{"formula": "L12 TaRh₃", "sg": "Pm3̄m", "xc": "WC", "D(E) averaged from about 0.4 eV below to about 0.4 eV above E_F [states/eV per atom]": 0.597}
{"formula": "TiSn3SAsSe6", "sg": "Cm", "case": "far pair", "xc": "DFT (LDA)", "D(E) averaged from about 0.4 eV below to about 0.4 eV above E_F [states/eV per atom]": 0.363}